Mg$_3$NiO$_4$ (Pm-3m), +1.5% strain applied along the [110] axis
functional: DFT-HSE06
ρ$_{calc}$: 4.378 g cm⁻³
mean NN distance: 2.086 Å
smallest first-neighbour distance of magnesium: 2.086 Å
largest Mg–ligand distance in the first coordination shell: 2.109 Å
mean transverse strain ε$_{trans}$: -0.299 %

Ba$_3$PCl$_3$ (Pm-3m)
functional: DFT-r2SCAN
ρ$_{calc}$: 3.491 g cm⁻³
mean NN distance: 3.197 Å
unit-cell parameter a: 6.393 Å
average Ba-site bond length (6 nearest neighbors): 3.197 Å